Calculated properties

Compound; Symmetry; Theory; Remark; Result
Hf3O8Pd; P2, no. 3; r²SCAN; -; "density 9.00 g/cm³; energy above competing phases 72 meV/atom; cohesive energy 6.72 eV/atom"
Pnnm Pd2B(010) on Fm-3m MgO(100); -; r2SCAN+rVV10; -; "shortest distance across 2.37 Å; interface dipole 1.30 eV"
Zr (10-11)/AlSb (110); -; r2SCAN+rVV10; this method failed a lab check: work of separation; work of separation 2.20 J/m²
interface of In0.5625Ga0.4375As with In0.125Al0.875As, pseudomorphic on InP(001); -; HSE06+SOC; -; "electron barrier from the first layer into the second 0.724 eV; hole barrier from the first layer into the second 0.354 eV; theoretical first layer's gap 0.601 eV; theoretical second layer's gap 1.68 eV"
NbB2/AlSb (001); -; r2SCAN with HSE06 band edges; "this method failed a lab check: a barrier's change between two contacts on one III–V crystal; this method failed a lab check: a barrier's change between two nitrides or other such compounds on Si or Ge"; "electron barrier 0.987 eV; hole barrier 0.584 eV"
LaOBr (001)/Ba2ZnO3 (001); -; r2SCAN+rVV10; -; "work of separation 0.276 J/m²; shortest distance across 3.23 Å; interface dipole 0.171 eV"
P63mc CdS(11-20) on Ama2 Sr2SnS4(010); -; r2SCAN+rVV10 with HSE06 band edges; -; "valence offset (film less substrate) 0.188 eV; conduction offset (film less substrate) -1.21 eV"
Pr2O2Se (0001)/Si (111), fit 4; -; r2SCAN+rVV10; -; shortest distance across 1.73 Å
Im-3m Fe(110) on Cmc21 BaZnF4(010); -; r2SCAN+rVV10 with HSE06 band edges; this method failed a lab check: a barrier's change between two metals on one substrate; "electron barrier 1.28 eV; hole barrier 5.89 eV"
interface of InAs with In0.1875Al0.8125As0.5Sb0.5, pseudomorphic on InP(001); -; HSE06+SOC; -; "electron barrier from the first layer into the second 1.15 eV; hole barrier from the first layer into the second 0.0356 eV; theoretical first layer's gap 0.319 eV; theoretical second layer's gap 1.50 eV"
Pm-3m BaSnO3(110) on Cc BiScO3(010); -; r2SCAN+rVV10; -; "work of separation 2.79 J/m²; shortest distance across 2.01 Å"
KCl (100)/NaCl (100); -; r2SCAN+rVV10; -; "work of separation 0.183 J/m²; shortest distance across 2.85 Å; interface dipole -0.354 eV"